Computed values

LDA gives a neutral missing Bi atom (site 2 of 2) in GeBi2Se4 [R3m, #160] (pure-element reservoirs, 28-atom supercell) (remark: doubtful: it includes the strain energy of another functional's geometry) a defect formation energy of 1.81 eV.